NiPd2Te2 in Ibam, isolated Al impurity; DFT-r2SCAN (remark: it replaces Te; with a chemical potential of -0.4 eV for the replaced atom); E_sol relative to the pure solute element -1.02 eV
AlTi7N8 in Fm-3m, isolated Ni impurity; DFT-r2SCAN (remark: it replaces Al; with a chemical potential of -2.23 eV for the replaced atom); E_sol relative to the pure solute element 0.41 eV
SrSn3 in R-3m, isolated Si impurity; DFT-r2SCAN (remark: it replaces Sn; with a chemical potential of 0.0 eV for the replaced atom); E_sol relative to the pure solute element 0.72 eV
Sc2RuAl3 in P63/mmc, dilute Sn solute; DFT-r2SCAN (remark: it replaces Al; with a chemical potential of -0.85 eV for the replaced atom); E_sol relative to the pure solute element -0.41 eV
SrPdIn2 in Cmcm, isolated La impurity; DFT-r2SCAN (remark: it replaces Sr; with a chemical potential of -1.25 eV for the replaced atom); E_sol relative to the pure solute element -1.53 eV
YFe2Al10 in Cmcm, isolated P impurity; DFT-r2SCAN (remark: it replaces Al; with a chemical potential of -0.11 eV for the replaced atom); E_sol relative to the pure solute element -0.12 eV
Nb5Te4 in I4/m, isolated Ir impurity; DFT-r2SCAN (remark: it replaces Nb; with a chemical potential of 0.0 eV for the replaced atom); E_sol relative to the pure solute element 0.33 eV
Fe2AlB2 MAB phase, isolated Mn impurity; DFT-r2SCAN (remark: it replaces Fe; with a chemical potential of -0.69 eV for the replaced atom); E_sol relative to the pure solute element -0.73 eV
Y2Ir2O7 in Fd-3m, isolated Si impurity; DFT-r2SCAN (remark: it replaces Ir; with a chemical potential of -0.79 eV for the replaced atom); E_sol relative to the pure solute element -5.96 eV
ScMnSi2 in Pbam, isolated Te impurity; DFT-r2SCAN (remark: it replaces Si; with a chemical potential of -0.14 eV for the replaced atom); E_sol relative to the pure solute element 0.50 eV
delta-AuSn, isolated Al impurity; DFT-r2SCAN (remark: it replaces Sn; with a chemical potential of -0.26 eV for the replaced atom); E_sol relative to the pure solute element -0.49 eV
CoPt3 in Pm-3m, dilute Cu solute; DFT-r2SCAN (remark: it replaces Co; with a chemical potential of -0.44 eV for the replaced atom); E_sol relative to the pure solute element -0.47 eV